Simulation summary

1. trigonal SiH (space group #164), 2D slab, thickness of 3 layers: r2SCAN+D3(BJ) cleavage energy 0.2 J/m2
2. zinc-blende AlP (1 1 0), t_film = 13.5 Å: HSE03 ionization potential 6.1 eV
3. brucite MgH2O2, 2D slab, thickness of 3 layers: r2SCAN+D3(BJ) electron effective mass 0.86 m_e
4. orthorhombic GaIn2P2As (1 0 0) (space group #44), t_film = 4.2 Å: HSE06@PBE ionization potential 5.8 eV